Calculated properties

We ran transition-state theory on optB88-vdW//r2SCAN+rVV10 (no better than guessing on published processes) on the initial uptake of bis(tert-butylimido)bis(dimethylamido)molybdenum with no inhibitor on clean molybdenum (110) versus OH-terminated amorphous SiO₂ (4.1 OH/nm²) (P_prec = 10 Pa) (remark: r2SCAN+rVV10 missed its lab check on sticking probabilities; first steps on ideal surfaces, not a film's selectivity; one patch of a glass that a learned potential made; the slab has a lower form; this approach missed its lab check on selectivity; uptake on Mo(110) may be too high; uptake on SiO2 may be too high) and found that its log10 of the uptake rate ratio of Mo(110) to SiO₂ at 150 °C is 0.0, its log10 of the uptake rate ratio of Mo(110) to SiO₂ at 250 °C is 0.0 and its log10 of the uptake rate ratio of Mo(110) to SiO₂ at 350 °C is 0.0.